YSc5Ag4 (#123)
functional: DFT-r2SCAN
field gradient Vzz (Y): -0.61 ×10²¹ V/m²
field gradient's asymmetry (Y): 0.00

FeCoPd4 (#123)
functional: DFT-r2SCAN
field gradient Vzz (Fe): 2.73 ×10²¹ V/m²
field gradient's asymmetry (Fe): 0.00
field gradient Vzz (Co): -4.76 ×10²¹ V/m²
field gradient's asymmetry (Co): 0.00
quadrupole coupling size (Co): 48.4 MHz
highest NQR line (Co): 10.4 MHz

Y2Pt3Ge (#166)
functional: DFT-r2SCAN
field gradient Vzz (Y): -1.03 ×10²¹ V/m²
field gradient's asymmetry (Y): 0.00
field gradient Vzz (Ge): 3.25 ×10²¹ V/m²
field gradient's asymmetry (Ge): 0.00
quadrupole coupling size (Ge): 15.4 MHz
highest NQR line (Ge): 2.57 MHz

Y2CuGe3 (Fmmm)
functional: DFT-r2SCAN
field gradient Vzz (Cu): -0.47 ×10²¹ V/m²
field gradient's asymmetry (Cu): 0.82
quadrupole coupling size (Cu): 2.52 MHz
highest NQR line (Cu): 1.39 MHz

La2FeCo (#160)
functional: r2SCAN+rVV10
field gradient Vzz (Fe): 3.87 ×10²¹ V/m²
field gradient's asymmetry (Fe): 0.00
field gradient Vzz (Co): 3.42 ×10²¹ V/m²
field gradient's asymmetry (Co): 0.00
quadrupole coupling size (Co): 34.7 MHz
highest NQR line (Co): 7.44 MHz

HgGaAlSe2S2 (#5)
functional: r2SCAN+rVV10
field gradient Vzz (Ga): 1.74 ×10²¹ V/m²
field gradient's asymmetry (Ga): 0.72
quadrupole coupling size (Ga): 7.20 MHz
highest NQR line (Ga): 3.90 MHz
field gradient Vzz (Al): -0.72 ×10²¹ V/m²
field gradient's asymmetry (Al): 0.97

BaEuAg2S2F2 (P4mm)
functional: DFT-r2SCAN
field gradient Vzz (Eu): 7.02 ×10²¹ V/m²
field gradient's asymmetry (Eu): 0.00
quadrupole coupling size (Eu): 153 MHz
highest NQR line (Eu): 46.0 MHz
field gradient Vzz (F): -1.75 ×10²¹ V/m²
field gradient's asymmetry (F): 0.23

Sc4Ta2Sn3C3 (#15)
functional: DFT-r2SCAN
field gradient Vzz (Ta): 15.4 ×10²¹ V/m²
field gradient's asymmetry (Ta): 0.29
quadrupole coupling size (Ta): 1177 MHz
highest NQR line (Ta): 250 MHz

Y3Ni2Rh2Si4 (#71)
functional: DFT-r2SCAN
field gradient Vzz (Ni): 4.32 ×10²¹ V/m²
field gradient's asymmetry (Ni): 0.92
quadrupole coupling size (Ni): 16.9 MHz
highest NQR line (Ni): 9.58 MHz
field gradient Vzz (Rh): 4.77 ×10²¹ V/m²
field gradient's asymmetry (Rh): 0.06

Sr2Pd3Ag (#166)
functional: DFT-r2SCAN
field gradient Vzz (Sr): -0.13 ×10²¹ V/m²
field gradient's asymmetry (Sr): 0.00
quadrupole coupling size (Sr): 0.936 MHz
highest NQR line (Sr): 0.156 MHz
field gradient Vzz (Pd): -11.6 ×10²¹ V/m²
field gradient's asymmetry (Pd): 0.26

BaPt4Zn9 (#140)
functional: DFT-r2SCAN
field gradient Vzz (Ba): 4.95 ×10²¹ V/m²
field gradient's asymmetry (Ba): 0.00
quadrupole coupling size (Ba): 28.2 MHz
highest NQR line (Ba): 14.1 MHz

Rb2PbU3O12 (#166)
functional: DFT-r2SCAN
field gradient Vzz (U): 24.1 ×10²¹ V/m²
field gradient's asymmetry (U): 0.78